DFT results

- orthorhombic Ta2NbMoCo12 (space group Imm2): MACE-MPA-0 (machine-learned potential) E_form -0.16 eV per atom
- Ag4Cu4Zn3Cd (space group Pmm2): PET-OMAD-S (machine-learned potential) E_form 0.13 eV per atom